Simulation summary

According to isotropic Eliashberg theory in r2SCAN, Sc2AsSe [Imma] (spin-orbit: if heavy) has a superconducting critical temperature Tc (isotropic Migdal–Eliashberg, r2SCAN, with any spin–orbit coupling correction) of 0.0 K.